Computed values

Crystal; Functional; Remark; E_diss at 0 K [eV]
gas-phase dissociation WOCl4(OMe2)⁻ → WOCl4⁻ + Me2O; ωB97M-V//ωB97X-D3(BJ); not checked against measurements; 0.42